Simulation summary

compound & case & theory & remark & result \\
\hline
Si_Cu at the (101)[010] symmetric tilt grain boundary in θ-CuAl2 & 1 solute atom per 0.92 nm² & PBEsol & not checked against measurements; a lower structure of the clean boundary exists & segregation energy at the most stable site, relative to a substitutional site in bulk CuAl2 (negative = favorable segregation) 0.10 eV \\
Si substituting for Cu at the metastable form of the coincidence interface of Al-terminated θ-CuAl2(001) with Ta-terminated WC-type TaN(0001) & solute replacing Cu, d = 3.7 Å from the interface plane, solute density 1/1.08 nm⁻², coincidence cell 3:15, twist 15°, ε(TaN) = 0.1%, -3.7% & r²SCAN & not checked against measurements; an idealized interface, with no sites tried inside the TaN; the clean interface may be only metastable; the solute relaxes over 1 Å off that site & segregation energy relative to a substitutional site in bulk CuAl2 (negative = favorable segregation) -0.02 eV \\
S substituting for Cu at the coincidence interface of Al-terminated θ-CuAl2(001) with TiN(001) & solute coverage 1 atom per 0.72 nm², 1:4 coincidence cell, 0° rotation, TiN strained 0.3% and 0.3% & r²SCAN & not checked against measurements; an idealized interface, with no sites tried inside the TiN; the solute relaxes over 1 Å off that site & segregation energy at the most stable site, relative to a substitutional site in bulk CuAl2 (negative = favorable segregation) -0.70 eV \\